Calculated properties

rutile cell of 8 TiO2 formula units with substitution of 1 Ta for Ti and 1 N for O, energetically most favorable arrangement found, stress-free monoclinic cell (Cm) by DFT-PBEsol (remark: not checked against measurements) → lowest Γ-point optical phonon frequency (24-atom cell, no LO-TO splitting) 26 1/cm, highest long-wavelength optical phonon frequency (24-atom cell, no longitudinal-transverse splitting) 848 1/cm
amorphous Ga2O3, Ga atom (neighbours O at 1.85, 1.85, 1.87 and 1.88 Å; nearest metal Ga at 3.09 Å; 4.12 Å from the defect) at an O vacancy (charge +1; the missing O was bonded to 3 Ga; nearest metals Ga at 1.8 Å, Ga at 2.1 Å, Ga at 3.0 Å, Ga at 3.2 Å and Ga at 3.3 Å) by HSE06 on r2SCAN geometries (remark: not checked against measurements; a learned potential made the glass; this method's Ga and In couplings were 30 to 70% too small in two measured radicals; the isotropic part lacks core polarization; this form is never the stable one in HSE06) → isotropic hyperfine parameter for ⁶⁹Ga 33.7 MHz, smallest-magnitude principal component of the ⁶⁹Ga HFC tensor 32.1 MHz, principal value of A(⁶⁹Ga) with the second-largest magnitude 32.6 MHz, ⁶⁹Ga HFC tensor principal value of greatest magnitude 36.3 MHz
(001)-oriented monoclinic HfO2 after surface hydroxylation (7.6 × 10¹⁴ OH/cm² in bridging sites), C atom (in C6H18N3Sn; bonded to 3 H and N; C-N 1.47 Å) of the adsorbed product of the step O-H* + Sn(NMe2)4 → O-Sn(NMe2)3* + HNMe2, adsorption density 0.95 nm⁻² by PBEsol ΔSCF on r2SCAN+rVV10 geometries (remark: not checked against measurements; the product may have lower forms) → carbon 1s binding energy minus that of carbon bonded to 3 hydrogen atoms and one nitrogen atom in gaseous Sn(NMe2)4 -0.48 eV
solute Zn at a Σ = 3 (110) twist boundary in BCC Mo, solute coverage of one atom per 0.84 nm² by DFT-r2SCAN (remark: not checked against measurements) → free-surface segregation energy, ΔE_seg^FS, relative to substitutional solute in bulk Mo, for the lowest-energy site on either fracture surface (negative = segregation favored) -1.02 eV